rev-vdW-DF2 run on tetragonal Pb5SnSi2 in I-4 finished: theoretical band gap = 0.00 eV
HSE06 run on orthorhombic rubidium hydrogen sulfide in Cmcm, 4.5 GPa finished: theoretical band gap = 4.14 eV
HSE06 run on α-Bi2O3 in P21/c, at 15 GPa finished: theoretical band gap = 2.84 eV [experiment: Bi2O3 (α, monoclinic, P21/c) at ambient pressure: band gap = 2.8 eV]
HSE06 run on Na2SiSeO6 in R3, +2.25% biaxial strain in the (11-20) plane, other dimensions held finished: theoretical band gap = 4.80 eV
evGW0@r2SCAN run on rhombohedral Ga2InBP4 in R3m finished: theoretical band gap = 0.97 eV
HSE06 run on monoclinic NbLaSe4 in C2/c finished: theoretical band gap = 0.33 eV
PBEsol+DMFT run on tetragonal NiTiZr2 in P4/mmm finished: theoretical band gap = 0.00 eV
HSE06 run on trigonal SnAg2F6 in P-31m finished: theoretical band gap = 3.16 eV
HSE06 run on monoclinic GaSc3Ca2Te8 in Pm, in the unit cell of Ca2Al3GaTe8 finished: theoretical band gap = 1.64 eV
HSE06 run on tetragonal Al2InScN4 in P-4m2 finished: theoretical band gap = 3.12 eV
HISS run on tetragonal RhNb4 in I4/m finished: theoretical band gap = 0.00 eV
PBEsol run on monoclinic Tl4H2SeSBr2 in Pm finished: theoretical band gap = 1.40 eV